DFT results

ZrAs (zirconium monoarsenide) (space group #225); DFT-LDA; bulk modulus: 136 GPa
alpha-quartz silicon(IV) oxide, (0001) biaxial strain, ε_∥ = +3.6%, ε_⊥ = 0; DFT (PBEsol); mean electron effective mass: 0.52 m_e; vs experimental value: SiO2 (amorphous): electron mass = 0.5 m_e (film, tunnelling effective mass, thermally grown thin oxide, Fowler-Nordheim tunnelling)
Ba2SrSn3O9 (space group P4/mmm), +3% biaxial strain in the (001) plane; DFT (PBEsol); strain normal to the (001) plane: -1.546 %
Al5InTe3Se3, ultrathin sheet; revPBE (remark: doubtful); electron affinity: 3.5 eV
Si2CGe (space group #156), uniaxial strain ε = -1.5% along [0001]; GFN1-xTB (tight binding); density of states within about 0.4 eV of the Fermi level: 0.087 states/eV per atom; energy relative to the unstrained cell: 2.465 meV/atom; uniaxial stress, positive in tension: -3.412 GPa
AuSbSSe (space group R3m), at 3 GPa; rSCAN; calculated smallest direct gap: 1.598 eV
PbAl2HfO6 (lead aluminum hafnium oxide) (space group #155); DFT (PBE); density: 8.250 g/cm³; mean distance to the nearest neighbour: 1.992 Å; lattice constant a: 5.350 Å; lattice constant c: 13.05 Å; mean distance from the Pb site to its 3 nearest neighbours: 2.410 Å
YSi2TaO8 (space group #119), uniaxial strain ε = -1% along [100]; SevenNet-l3i5 (machine-learned potential); energy relative to the unstrained cell: 1.214 meV/atom; uniaxial stress, positive in tension: -3.495 GPa
Cu2Al3 (space group P-3m1), -1.6% biaxial strain in the (0001) plane; EAM (force field) (remark: without LO-TO splitting); highest zone-center phonon frequency: 313 cm-1
grattarolaite (Fe3PO7), (0001) plane strained biaxially by -1.5%; HSEsol (remark: not the ground state); calculated band gap: 3.2 eV
Tl5RbCl5Br (space group Pmmm); PET-OMat-S (machine-learned potential); volume: 36 Å³/atom
ordered Ge0.5Si0.5O2 (space group #5); MACE-MPA-0+D3(BJ) (machine-learned potential); formation energy: -2.4 eV/atom
K2Te (dipotassium telluride) (space group #225), [001]–[110] shear strain: +5.4%; SCAN; calculated band gap: 2.5 eV
ordered Sn0.5Si0.5C (space group #156); DFT (PBEsol); bulk modulus: 170 GPa
BiSbSeTe2, ultrathin sheet, both in-plane lattice constants changed by +1%; PET-MAD-S 1.6 (machine-learned potential); energy relative to the unstrained cell: 1.344 meV/atom; mean in-plane stress, positive in tension: 0.667 N/m
HfWS2Se2 (space group #156); PBE+D3(BJ); volume: 21 Å³/atom
CdZnSeTe (space group #160), uniaxial strain ε = +1% along [1-100]; PET-MAD-S 1.6 (machine-learned potential); lowest optical phonon at the zone centre (negative if imaginary): 38.36 cm⁻¹
Rb4MoS4 (rubidium molybdenum sulfide) (space group #215); DFT (PBEsol) (remark: doubtful: the gap is so narrow that the bands may be inverted); mean electron effective mass: 0.87 m_e
antiperovskite Fe3GaN (space group #221); r2SCAN meta-GGA; density of states within about 0.2 eV of the Fermi level: 0.649 states/eV per atom; spin polarisation near the Fermi level: -66.37 %; largest spin moment on one atom: 2.188 μB
GeSi2 (space group #12), +3.6% [100] uniaxial strain, lateral dimensions fixed; DFT (PBEsol); uniaxial stress, positive in tension: 5.880 GPa
Mg3CdZn4O8 (magnesium cadmium zinc oxide) (space group #6); r2SCAN+D3(BJ) (remark: doubtful: it includes the strain energy of another functional's geometry); formation energy: -2.0 eV/atom
cubic perovskite RbFeF3; DFT (PBEsol) (remark: not the ground state); formation energy: -2.3 eV/atom
ordered Ga0.75Al0.25As (space group #156); PET-OMAD-S+D3(BJ) (machine-learned potential); bulk modulus: 68 GPa
Al4P2BiSb (space group #25), uniaxial strain ε = -1.2% along [010]; PBE+D3(BJ); volume: 25 Å³/atom